Simulation summary

| formula | symmetry | case | theory | remark | result |
|---|---|---|---|---|---|
| Cu2Al3 | P-3m1 | unsupported (11-20) film with a thickness of 0.61 nm, made, 3-layer slab | r²SCAN | this method missed its lab check on elements' work functions | electron work function 4.64 eV |
| an adlayer of atomic F on Al-terminated Ni2Al3(10-11) | - | 1.21 nm² cell | rev-vdW-DF2 | the surface itself rearranges; may be far too high, as forms that rebuild the surface were set aside | work function Φ at 19.0 nm⁻² 5.33 eV; mean atoms-in-molecules (Bader) net charge per adsorbate at 19.0 per square nanometre -0.92 e; work function Φ at 19.9 nm⁻² 5.20 eV; mean atoms-in-molecules (Bader) net charge per adsorbate at 19.9 per square nanometre -0.91 e |
| NbAs (niobium arsenide) | I4_1md | unsupported (001) film with a thickness of 2.95 nm, made, asymmetric slab of 20 atomic layers, ordered N adlayer (8.3 atoms/nm²) on the Nb-terminated top surface | PBEsol on rescaled r²SCAN geometries | this method missed its lab check on elements' work functions | work function Φ averaged over both faces 5.86 eV |
| Rh(111) surface carrying 12.1 adsorbed bromine atoms per nm², with no termination before adsorption | - | in-plane supercell area: 0.75 nm2 | r²SCAN+rVV10 | a rebuilt layer, which a real surface needn't reach; r2SCAN+rVV10's magnetism here may be an artefact; this method missed its lab check on level shifts | E_vac − EF 6.64 eV; Δφ vs. the unmodified surface 1.40 eV |